Crystal; Space group; System; Method; VBM depth below vacuum [eV]
BaYCuS₃; Cmcm; (1 3 0) slab; r²SCAN+rVV10; 4.05
MgIn₂Se₂S₂; R3̄m; (0001) slab; r²SCAN+rVV10; 6.01
YSc3O6; P21/m; (30-1) surface; r²SCAN+rVV10; 6.23
La2O(CN2)2; C2/c; (100) surface; r2SCAN; 6.46